Simulation summary

[r²SCAN+rVV10] antipolar orthorhombic (Pbca) Hf0.5Zr0.5O2, clamped to the polar phase's (011) plane at +1% biaxial strain, in its own lowest orientation, one quasi-random Hf16Zr16O64 cell: effective coordination number (ECN) of Hf = 6.9, average bond distance of Hf to its bonded neighbors = 2.145 Å, effective coordination number (ECN) of Zr = 6.8, average bond distance of Zr to its bonded neighbors = 2.157 Å, effective coordination number (ECN) of O = 3.5, average bond distance of O to its bonded neighbors = 2.149 Å